We ran r2SCAN on Ga2 Ir2 Mg1 Mn1 Ti2 (No. 115) and found that its average atomic basin volume of magnesium from Bader analysis is 5.2 Å³, its average atomic basin volume of titanium from Bader analysis is 10.2 Å³, its average atomic basin volume of manganese from Bader analysis is 12.1 Å³, its average atomic basin volume of iridium from Bader analysis is 25.2 Å³ and its average atomic basin volume of gallium from Bader analysis is 14.8 Å³.
When Y3RuIn (Fmmm) is calculated with r2SCAN, the average atomic basin volume of yttrium from Bader analysis is 18.7 Å³, the average atomic basin volume of ruthenium from Bader analysis is 33.2 Å³ and the average atomic basin volume of indium from Bader analysis is 38.5 Å³.